Calculated properties

## BaRhIn4 intermetallic [Pmma]
anisotropic Eliashberg theory in r2SCAN results
anisotropic Migdal–Eliashberg critical temperature T_c (r²SCAN, SOC-corrected where applicable): 0.0 K

## titanium vanadium nitride TiVN [P31m], spin-orbit: if heavy
anisotropic Eliashberg theory in r2SCAN results
anisotropic Migdal–Eliashberg critical temperature T_c (r²SCAN, SOC-corrected where applicable): 0.3 K

## Sc4Pd3Cu intermetallic [P4/mmm]
anisotropic Eliashberg theory in r2SCAN results
anisotropic Migdal–Eliashberg critical temperature T_c (r²SCAN, SOC-corrected where applicable): 1.0 K

## zirconium rhodium germanide Zr4Rh7Ge6 [Im-3m]
anisotropic Eliashberg theory in r2SCAN results
anisotropic Migdal–Eliashberg critical temperature T_c (r²SCAN, SOC-corrected where applicable): 0.0 K

## Sc2RhIn intermetallic [P4/mmm]
anisotropic Eliashberg theory in r2SCAN results
anisotropic Migdal–Eliashberg critical temperature T_c (r²SCAN, SOC-corrected where applicable): 4.1 K

## zirconium niobium carbide ZrNb2C2 [Immm]
anisotropic Eliashberg theory in r2SCAN results
anisotropic Migdal–Eliashberg critical temperature T_c (r²SCAN, SOC-corrected where applicable): 0.0 K

## holmium gallium germanide Ho4GaGe3 [Pmm2]
anisotropic Eliashberg theory in r2SCAN results
anisotropic Migdal–Eliashberg critical temperature T_c (r²SCAN, SOC-corrected where applicable): 0.0 K

## titanium rhodium germanide Ti4Rh7Ge6 [Im-3m]
anisotropic Eliashberg theory in r2SCAN results
anisotropic Migdal–Eliashberg critical temperature T_c (r²SCAN, SOC-corrected where applicable): 0.0 K

## niobium copper silicide Nb2CuSi2 [Immm]
anisotropic Eliashberg theory in r2SCAN results
anisotropic Migdal–Eliashberg critical temperature T_c (r²SCAN, SOC-corrected where applicable): 0.3 K

## Zr2Ni6Cu intermetallic [C2/m]
anisotropic Eliashberg theory in r2SCAN results
anisotropic Migdal–Eliashberg critical temperature T_c (r²SCAN, SOC-corrected where applicable): 0.0 K

## Y2MgPd2 intermetallic [P4/mbm]
anisotropic Eliashberg theory in r2SCAN results
anisotropic Migdal–Eliashberg critical temperature T_c (r²SCAN, SOC-corrected where applicable): 0.7 K

## LaMgAl3 intermetallic [I4mm], spin-orbit: if heavy
anisotropic Eliashberg theory in r2SCAN results
anisotropic Migdal–Eliashberg critical temperature T_c (r²SCAN, SOC-corrected where applicable): 0.2 K